compound & space group & method & magnetisation [T] & spin polarisation at Fermi level [%] \\
\hline
orthorhombic Ti$_5$MnRu$_6$ & Immm, No. 71 & r2SCAN & 0.26 & 56 \\